- FeZn3O4 (Pmn21): PBE+U cell volume per atom 12.6 A^3/atom
- MgCd5S3Se3 (P3m1): HSE06@PBE theoretical smallest direct gap 1.633 eV